Computed values

PBEsol gives Zr2SnGeO8 (I-42m) a mean electron mass of 0.43 m_e.
rev-vdW-DF2 predicts that a sheet of Mo2S3Se (Pm) (1 layer) has a mean electron mass of 0.53 m_e.
r²SCAN predicts that MgCd$_{4}$HgSe$_{3}$S$_{3}$ (No. 8) has a mean electron mass of 0.13 m_e.
SCAN gives Cs$_{2}$HI (No. 127) a mean electron mass of 0.69 m_e.
PBEsol gives ordered SnS$_{1.25}$Se$_{0.75}$ (No. 160) a mean electron mass of 0.34 m_e.
PBEsol gives Ga$_{3}$AlAs$_{3}$Sb (No. 25) a mean electron mass of 0.04 m_e.
rSCAN predicts that a nanosheet of YCl$_{3}$ (No. 12) (2-layer stack) (remark: doubtful) has a mean electron mass of 1.42 m_e.
r²SCAN gives ZrSnHf$_{2}$Si$_{2}$O$_{12}$ (No. 5) a mean electron mass of 0.86 m_e.
PBE predicts that ordered Na$_{0.75}$Li$_{1.25}$Se (No. 215) has a mean electron mass of 0.27 m_e.
rev-vdW-DF2 predicts that a sheet of W2Se3Te (C2/m) (2 layers) (remark: doubtful) has a mean electron mass of 0.50 m_e.
mBJ predicts that Sc3AlIn2N6 (C2/m) has a mean electron mass of 0.61 m_e.
PBE+D3(BJ) predicts that AlGa$_{2}$B$_{3}$N$_{3}$As$_{3}$ (No. 189) has a mean electron mass of 0.27 m_e.
LDA gives Cd$_{2}$Zn$_{3}$S$_{3}$Se$_{2}$ (No. 160) a mean electron mass of 0.11 m_e.
PBEsol predicts that a sheet of CdGeBrCl5 has a mean electron mass of 2.53 m_e.
PBEsol gives monoclinic GaAlO3 (C2/m) a mean electron mass of 0.31 m_e.
PBEsol predicts that YInSc$_{5}$N$_{7}$ (No. 8) has a mean electron mass of 0.30 m_e.
r2SCAN+D3(BJ) predicts that Li$_{3}$P (No. 191) has a mean electron mass of 0.39 m_e.
r2SCAN+D3(BJ) predicts that Tl$_{3}$AlGa$_{2}$Se$_{5}$Te (No. 8) has a mean electron mass of 0.11 m_e.
LDA predicts that AgCuClBr (No. 156) (remark: doubtful: the gap is so narrow that the bands may be inverted) has a mean electron mass of 0.12 m_e.
PBEsol gives TlAgAl2F8 (I4/mmm) a mean electron mass of 1.53 m_e.
r2SCAN+rVV10 predicts that a nanosheet of NiO$_{8}$ICl (No. 146) (1 monolayer) has a mean electron mass of 0.66 m_e.
r²SCAN gives InGa$_{2}$AlO$_{6}$ (No. 8) a mean electron mass of 0.28 m_e.
r2SCAN+D3(BJ) gives a nanosheet of CdZnCl$_{2}$Br$_{2}$ (No. 8) (1 monolayer) a mean electron mass of 0.41 m_e.
PBE+D3(BJ) gives Sn$_{2}$SiGeO$_{8}$ (No. 5) a mean electron mass of 0.46 m_e.